[r2SCAN meta-GGA] In2Mg (space group No. 15): shortest interatomic contact = 3.103 Å
[HSE06 hybrid DFT] CaO2 (space group C2/c): shortest interatomic contact = 1.465 Å
[r2SCAN meta-GGA] ordered Ga0.5Al0.5N (space group No. 8): shortest interatomic contact = 1.882 Å
[GGA-PBEsol] AgAs2 (space group No. 14): shortest interatomic contact = 2.443 Å